{"compound": "amorphous HfO2", "system": "one Ar atom, at one cell's bottleneck, in a ring of 4 Hf and 4 O atoms, centred 1.78 Å from the nearest atom of the undisturbed glass, closest contact Ar to O 2.40 Å", "method": "transition-state theory on r2SCAN+rVV10", "remark": "not checked against measurements; a learned potential made the glass; bonds of the glass change; a lower path may be missing; uncertain by an order of magnitude or more; a real film may be far more permeable", "log10 of the permeability in mol/(m s Pa) (that cell's, dilute gas, 25 °C)": -102.5, "log10 of the permeability in mol/(m s Pa) (that cell's, dilute gas, 200 °C)": -70.0, "log10 of the permeability in mol/(m s Pa) (that cell's, dilute gas, 400 °C)": -53.5}